## Ta8CN7 (Fm-3m)
r²SCAN results
remark: metallic, and in good metals electrons carry most of the heat
Pugh's ductility index (B/G): 2.55
longitudinal wave speed cL: 5.89 km s⁻¹
shear sound velocity: 2.99 km s⁻¹
mean sound velocity vm: 3.35 km s⁻¹
Debye temperature: 452 K
minimum lattice thermal conductivity κ_min: 1.4 W/m-K

## AgCuZrS3 (Pnma)
HSE06 results
calculated band-gap energy: 1.36 eV

## Tm6Cu16Al7 (Fm-3m)
r²SCAN results
R at λ = 450 nm: 52 %
R at λ = 550 nm: 57 %
R at λ = 633 nm: 64 %
R at λ = 650 nm: 65 %

## Na2CuPdBr6 (P21/c)
r2SCAN+U+rVV10 results
average QTAIM atomic volume of Na: 9.7 Å3
average QTAIM atomic volume of Cu: 12.6 Å3
average QTAIM atomic volume of Pd: 15.9 Å3
average QTAIM atomic volume of Br: 32.2 Å3

## Li3Ag2NpS6 (C2/m)
r²SCAN results
net magnetic moment μ: 0.00 μB/atom

## Ti4NbIr (C2/m)
r²SCAN results
remark: metallic, and in good metals electrons carry most of the heat
Pugh's ductility index (B/G): 2.55
longitudinal wave speed cL: 5.41 km s⁻¹
shear sound velocity: 2.75 km s⁻¹
mean sound velocity vm: 3.08 km s⁻¹
Debye temperature: 361 K
minimum lattice thermal conductivity κ_min: 0.94 W/m-K

## Y3HfP4 (Cmmm)
r²SCAN results
EFG Vzz (Hf): -3.19 ×10²¹ V/m²
hafnium electric field gradient (EFG) asymmetry parameter: 0.74
magnitude of the Hf quadrupole coupling constant: 260 MHz
highest zero-field quadrupole resonance frequency of the Hf nuclei: 52.5 MHz

## PdPt6Cu (P4/mmm)
r²SCAN results
mean imaginary part of the interband dielectric function from 800 to 2500 nm: 73

## Ba6ZrS8 (Fm-3m)
r2SCAN+rVV10 shifted to the HSE06 gap results
n(0): 2.15
ε_inf: 4.62
index of refraction n for 589 nm light: 2.27
V-number: 12
direct-transition absorption onset at α = 1 × 10⁴ cm⁻¹: 3.26 eV
calculated energy difference ΔE (absorption onset minus band gap): 0.10 eV

## La2Ni2GeSi (P4mm)
r²SCAN results
mean imaginary part of the interband dielectric function from 800 to 2500 nm: 24

## MnPdRh2S8 (P2/m)
r²SCAN results
3p orbital population per S atom (occupied states): 4.3
centroid of the occupied S 3p PDOS (EF = 0): -5.29 eV

## BaAuGa2Sn (I4mm)
r²SCAN results
first-neighbor distance r(Au–Ga): 2.63 Å
first-neighbor distance r(Au–Sn): 2.80 Å
first-neighbor distance r(Ba–Ga): 3.56 Å

## Ca5Rh (C2/m)
r²SCAN results
number of interstitial electrons per formula unit: 0.46

## C11H10N4O3S2 (P-1)
r2SCAN+rVV10 shifted to the HSE06 gap results
direct-transition absorption onset at α = 1 × 10⁴ cm⁻¹: 3.47 eV
calculated energy difference ΔE (absorption onset minus band gap): 0.02 eV
direct-transition absorption onset at α = 10 × 10⁴ cm⁻¹: 3.59 eV
direct absorption coefficient at 589 nm: 0.00 per μm
photovoltaic efficiency limit of a 0.5 μm film from direct optical transitions: 1.3 %

## La3GaI3 (I4132)
r2SCAN+rVV10 results
density of states at the Fermi level: 0.45 per eV per atom

## Li3CaCrN3 (R-3)
HSE06 results
maximum absolute local magnetic moment on Cr (atomic-sphere integration): 0.65 Bohr magnetons